Computed values

| crystal | system | functional | remark | result |
|---|---|---|---|---|
| N diffusion along the coincidence interface of Ru(0001) with Si-terminated 3C-SiC(111) | matched at 4:3 surface cells, rotated by 30°, SiC strained by 1.4% and 1.4% | r2SCAN | this method missed its lab check; an idealized interface | sum of migration energy along [2-1-10] and any defect formation energy 1.87 eV; sum of migration energy along [01-10] and any defect formation energy 1.87 eV; activation energy difference relative to bulk diffusion, along the easiest direction 0.87 eV; E$_a$,gb(min) − E$_a$,bulk + ΔE$_{seg}$ -1.06 eV |
| grain boundary diffusion of Cl along the Σ5 (310)[001] symmetric tilt grain boundary in fcc Ag | - | PBEsol | the same calculation in r2SCAN missed its lab check | sum of migration energy along [001] and any defect formation energy 0.67 eV; sum of migration energy along [1-30] and any defect formation energy 1.01 eV; activation energy difference relative to bulk diffusion, along the easiest direction -0.74 eV; E$_a$,gb(min) − E$_a$,bulk + ΔE$_{seg}$ -1.41 eV |
| C diffusion along the Σ17 (410)[001] symmetric tilt grain boundary in fcc Cu | - | r2SCAN | this method missed its lab check | sum of migration energy along [001] and any defect formation energy 0.70 eV; sum of migration energy along [1-40] and any defect formation energy 1.48 eV; activation energy difference relative to bulk diffusion, along the easiest direction -0.46 eV; E$_a$,gb(min) − E$_a$,bulk + ΔE$_{seg}$ -1.46 eV |
| W diffusion along the coincidence interface of Rh(111) with Si-terminated 3C-SiC(111) | matched at 4:3 surface cells, rotated by 30°, SiC strained by 0.7% and 0.7% | RPBE | the same calculation in r2SCAN missed its lab check; an idealized interface | sum of migration energy along [-101] and any defect formation energy 3.47 eV; sum of migration energy along [1-21] and any defect formation energy 3.47 eV; activation energy difference relative to bulk diffusion, along the easiest direction -0.43 eV; E$_a$,gb(min) − E$_a$,bulk + ΔE$_{seg}$ -0.51 eV |